Computed values

DFT (PBEsol) gives a CrSi(0 0 1) slab in No. 198 (11.4 Å thick film) (remark: doubtful) a surface energy of 2.54 J/m².

DFT (PBEsol) gives a beta-AlLi(1 1 0) slab (11.2 Å thick film) a surface energy of 0.82 J/m².

DFT (LDA) predicts that the (001) surface of Nb5Te4 in I4/m (7.3 Å film) (remark: doubtful: it includes the strain energy of another functional's geometry) has a surface energy of 1.37 J/m².

MACE-MPA-0 (machine-learned potential) predicts that a BiCuOTe(1 0 0) slab in No. 129 (6.0 Å thick film) has a surface energy of 0.31 J/m².

PET-MAD-S 1.6 (machine-learned potential) gives an AgCuPdSn(1 0 0) slab in No. 31 (6.8 Å thick film) a surface energy of 0.95 J/m².

DFT (PBEsol) predicts that the (100) surface of Pt2GeSi in Pmma (9.9 Å film) (remark: doubtful: it includes the strain energy of another functional's geometry) has a surface energy of 0.83 J/m².

DFT (PBEsol) gives the (11-20) surface of MgZnO2 in P3m1 (8.2 Å film) a surface energy of 1.25 J/m².

BLYP predicts that a hexagonal Si<sub>2</sub>V(0001) slab (8.4 Å thick film) (remark: doubtful: it includes the strain energy of another functional's geometry) has a surface energy of 1.44 J/m².

DFT (PBE) gives the (110) surface of CuSnP2 in I-42d (7.9 Å film) a surface energy of 0.69 J/m².

MS2 predicts that an ordered GaP<sub>0.25</sub>As<sub>0.75</sub>(0 1 0) slab in No. 8 (8.0 Å thick film) (remark: doubtful: it includes the strain energy of another functional's geometry) has a surface energy of 0.72 J/m².

PET-MAD-S 1.6 (machine-learned potential) gives an ordered AlP<sub>0.2</sub>As<sub>0.8</sub>(1 0 0) slab in No. 44 (6.0 Å thick film) a surface energy of 0.90 J/m².

DFT (PBEsol) predicts that the (11-20) surface of NaNbO3 in R3c (5.5 Å film) has a surface energy of 0.76 J/m².

PET-OMAD-S+D3(BJ) (machine-learned potential) gives an ordered Ga<sub>0.5</sub>Al<sub>0.5</sub>Sb(1 0 0) slab in No. 115 (19.6 Å thick film) a surface energy of 0.83 J/m².

DFT (PBE) predicts that the (001) surface of FeB-type TiSi in Pnma (7.5 Å film) has a surface energy of 2.43 J/m².

MACE-MPA-0+D3(BJ) (machine-learned potential) predicts that a H<sub>3</sub>Li<sub>2</sub>Na(10-10) slab in No. 164 (13.1 Å thick film) has a surface energy of 1.14 J/m².

DFT (LDA) gives a 9R-SZn(11-20) slab (3.7 Å thick film) a surface energy of 0.53 J/m².

DFT (PBE) gives the (010) surface of PtAuSn8 in C222 (17.6 Å film) a surface energy of 0.32 J/m².

PET-MAD-S 1.6 (machine-learned potential) gives the (100) surface of SrCaTi2O6 in I-42m (8.1 Å film) a surface energy of 1.20 J/m².

PET-OMat-S (machine-learned potential) gives the (11-20) surface of VNbC2 in P-6m2 (7.6 Å film) a surface energy of 2.76 J/m².

DFT (PBE) gives a Co<sub>5</sub>NiRu(0 1 0) slab in No. 8 (6.3 Å thick film) a surface energy of 2.45 J/m².

DFT (PBEsol) gives a β-N<sub>4</sub>Si<sub>3</sub>(0001) slab (4.4 Å thick film) (remark: doubtful: it includes the strain energy of another functional's geometry) a surface energy of 3.04 J/m². In the lab, N4Si3 (phase not stated) shows a mean surface energy of 1.8 J/m² (clean powder surface).

DFT (PBE) predicts that an AlGaO<sub>3</sub>(11-20) slab in No. 161 (7.4 Å thick film) has a surface energy of 1.53 J/m².

DFT (r2SCAN) gives a CoGe<sub>3</sub>Pd<sub>2</sub>Ti<sub>3</sub>(0 1 0) slab in No. 38 (17.2 Å thick film) a surface energy of 2.06 J/m².

PET-MAD-S 1.6 (machine-learned potential) gives an ordered In<sub>0.5</sub>Al<sub>0.5</sub>Sb(11-20) slab in No. 160 (6.7 Å thick film) a surface energy of 0.55 J/m².

DFT (PBE) gives the (001) surface of MnP-type ZrTe in Pnma (10.6 Å film) a surface energy of 1.03 J/m².

DFT (r2SCAN) gives the (11-20) surface of Mg2PCl in P-6m2 (9.0 Å film) a surface energy of 0.24 J/m².

PET-MAD-S 1.6 (machine-learned potential) gives the (100) surface of Ga3Al2As5 in Imm2 (8.1 Å film) a surface energy of 0.74 J/m².

PET-MAD-S 1.6 (machine-learned potential) gives the (110) surface of Na2Mg2SbAs in Pmma (9.0 Å film) a surface energy of 0.59 J/m².

PET-OMat-S+D3(BJ) (machine-learned potential) predicts that the (010) surface of AuCuIn2O4 in C2/m (5.0 Å film) has a surface energy of 1.14 J/m².

DFT (PBEsol) gives an AlB2-type B<sub>2</sub>V(11-20) slab in No. 191 (7.5 Å thick film) (remark: doubtful: it includes the strain energy of another functional's geometry) a surface energy of 3.48 J/m².

SevenNet-l3i5+D3(BJ) (machine-learned potential) gives a beta-quartz BeF<sub>2</sub>(10-11) slab (6.6 Å thick film) a surface energy of 0.68 J/m².

MACE-MPA-0 (machine-learned potential) predicts that an As<sub>2</sub>CoNi(11-20) slab in No. 164 (5.4 Å thick film) has a surface energy of 1.10 J/m².